Simulation summary

## Pt3AuB in R-3m
r²SCAN results
ω$_p$: 5.98 eV
v$_F$,rms: 8.01 ×10⁵ m/s
bulk resistivity × electron mean free path: 11.7 ×10⁻¹⁶ Ω m²
minimum plasma frequency: 4.86 eV
maximum Drude plasma frequency: 6.47 eV
electrical resistivity times electron mean free path (ρ·λ) for transport along the best axis: 10.1 ×10⁻¹⁶ Ω m²

## Nb$_2$V$_3$Si in R$\bar{3}$m
r²SCAN results
ω$_p$: 3.77 eV
v$_F$,rms: 3.13 ×10⁵ m/s
bulk resistivity × electron mean free path: 11.4 ×10⁻¹⁶ Ω m²
minimum plasma frequency: 3.70 eV
maximum Drude plasma frequency: 3.89 eV
electrical resistivity times electron mean free path (ρ·λ) for transport along the best axis: 11.0 ×10⁻¹⁶ Ω m²

## LaNiAlN in P4/nmm
r²SCAN results
ω$_p$: 4.02 eV
v$_F$,rms: 5.24 ×10⁵ m/s
bulk resistivity × electron mean free path: 16.7 ×10⁻¹⁶ Ω m²
minimum plasma frequency: 3.91 eV
maximum Drude plasma frequency: 4.07 eV
electrical resistivity times electron mean free path (ρ·λ) for transport along the best axis: 16.4 ×10⁻¹⁶ Ω m²

## Pt$_5$Cu$_6$Au in Cmmm
r²SCAN results
ω$_p$: 6.00 eV
v$_F$,rms: 6.37 ×10⁵ m/s
bulk resistivity × electron mean free path: 9.44 ×10⁻¹⁶ Ω m²
minimum plasma frequency: 5.32 eV
maximum Drude plasma frequency: 6.51 eV
electrical resistivity times electron mean free path (ρ·λ) for transport along the best axis: 8.05 ×10⁻¹⁶ Ω m²

## Sr3Rh4Zn4 in I-43m
r²SCAN results
ω$_p$: 0.71 eV
v$_F$,rms: 2.23 ×10⁵ m/s
bulk resistivity × electron mean free path: 233 ×10⁻¹⁶ Ω m²

## CuGe$_2$As$_3$ in Cc
r²SCAN results
ω$_p$: 0.82 eV
v$_F$,rms: 4.46 ×10⁵ m/s
bulk resistivity × electron mean free path: 349 ×10⁻¹⁶ Ω m²
minimum plasma frequency: 0.62 eV
maximum Drude plasma frequency: 1.08 eV
electrical resistivity times electron mean free path (ρ·λ) for transport along the best axis: 208 ×10⁻¹⁶ Ω m²

## TbRuB2 in Pnma
r²SCAN results
ω$_p$: 2.27 eV
v$_F$,rms: 1.91 ×10⁵ m/s
bulk resistivity × electron mean free path: 20.4 ×10⁻¹⁶ Ω m²
minimum plasma frequency: 2.17 eV
maximum Drude plasma frequency: 2.35 eV
electrical resistivity times electron mean free path (ρ·λ) for transport along the best axis: 19.4 ×10⁻¹⁶ Ω m²

## V$_2$MnB$_2$ in Immm
r²SCAN results
ω$_p$: 3.32 eV
v$_F$,rms: 2.79 ×10⁵ m/s
bulk resistivity × electron mean free path: 13.4 ×10⁻¹⁶ Ω m²
minimum plasma frequency: 3.06 eV
maximum Drude plasma frequency: 3.53 eV
electrical resistivity times electron mean free path (ρ·λ) for transport along the best axis: 12.1 ×10⁻¹⁶ Ω m²

## Hf$_4$Ti$_2$C$_3$P$_3$ in C2/c
r²SCAN results
ω$_p$: 4.08 eV
v$_F$,rms: 4.41 ×10⁵ m/s
bulk resistivity × electron mean free path: 13.6 ×10⁻¹⁶ Ω m²
minimum plasma frequency: 2.06 eV
maximum Drude plasma frequency: 4.80 eV
electrical resistivity times electron mean free path (ρ·λ) for transport along the best axis: 9.81 ×10⁻¹⁶ Ω m²

## BaLa$_2$Mg$_2$In$_2$ in R$\bar{3}$m
r²SCAN results
ω$_p$: 1.11 eV
v$_F$,rms: 2.02 ×10⁵ m/s
bulk resistivity × electron mean free path: 85.9 ×10⁻¹⁶ Ω m²
minimum plasma frequency: 0.73 eV
maximum Drude plasma frequency: 1.26 eV
electrical resistivity times electron mean free path (ρ·λ) for transport along the best axis: 69.0 ×10⁻¹⁶ Ω m²

## CaYIrO6 in P-31c
r²SCAN results
ω$_p$: 1.00 eV
v$_F$,rms: 1.16 ×10⁵ m/s
bulk resistivity × electron mean free path: 61.1 ×10⁻¹⁶ Ω m²
minimum plasma frequency: 0.88 eV
maximum Drude plasma frequency: 1.20 eV
electrical resistivity times electron mean free path (ρ·λ) for transport along the best axis: 42.7 ×10⁻¹⁶ Ω m²

## Gd$_4$Ni$_2$Zn$_3$ in P2/m
r²SCAN results
ω$_p$: 2.30 eV
v$_F$,rms: 2.73 ×10⁵ m/s
bulk resistivity × electron mean free path: 28.1 ×10⁻¹⁶ Ω m²
minimum plasma frequency: 2.10 eV
maximum Drude plasma frequency: 2.51 eV
electrical resistivity times electron mean free path (ρ·λ) for transport along the best axis: 26.2 ×10⁻¹⁶ Ω m²